Calculated properties

PET-OMAD-S (machine-learned potential) gives tetragonal Ge1 In1 Ti2 in No. 123 a lowest optical phonon frequency at Γ (imaginary shown as negative) of 102.9 cm-1.

PET-OMAD-S+D3(BJ) (machine-learned potential) gives monoclinic Cl4 P3 Sb1 Zn4 in No. 8 a lowest optical phonon frequency at Γ (imaginary shown as negative) of 48.46 cm-1.

SevenNet-l3i5 (machine-learned potential) gives rhombohedral Au3 Ca2 Ga1 in No. 166 a lowest optical phonon frequency at Γ (imaginary shown as negative) of 17.06 cm-1.

PET-OMat-S+D3(BJ) (machine-learned potential) predicts that monoclinic C20H12N4S4 in No. 15 has a lowest optical phonon frequency at Γ (imaginary shown as negative) of 31.36 cm-1.

PET-OMat-S (machine-learned potential) gives MnFe3Al2 in Cmmm a lowest optical phonon frequency at Γ (imaginary shown as negative) of 113.0 cm-1.

PET-MAD-S 1.6 (machine-learned potential) gives Mg4SSe2Te in I-42m a lowest optical phonon frequency at Γ (imaginary shown as negative) of 77.27 cm-1.

HSE06 predicts that TaZnAl2 in P4/mmm has a lowest optical phonon frequency at Γ (imaginary shown as negative) of 141.2 cm-1.

SevenNet-l3i5 (machine-learned potential) gives CoAgNi6 in P2/m a lowest optical phonon frequency at Γ (imaginary shown as negative) of 65.28 cm-1.

PET-OMat-S (machine-learned potential) predicts that rhombohedral Al7 P6 Sb1 in No. 160 has a lowest optical phonon frequency at Γ (imaginary shown as negative) of 42.69 cm-1.

MACE-MPA-0 (machine-learned potential) predicts that orthorhombic Ag1 Al8 Cu3 in No. 21 has a lowest optical phonon frequency at Γ (imaginary shown as negative) of 65.14 cm-1.

PET-MAD-S 1.6 (machine-learned potential) gives tetragonal Ag1 Hf1 Zr1 in No. 129 a lowest optical phonon frequency at Γ (imaginary shown as negative) of 71.63 cm-1.

PBEsol gives rhombohedral Lu1 Na1 Te2 in No. 166 a lowest optical phonon frequency at Γ (imaginary shown as negative) of 94.52 cm-1, an average ε∞ of 7.823, a direction-averaged n(0) of 2.797 and a birefringence (ne − no) of -0.477.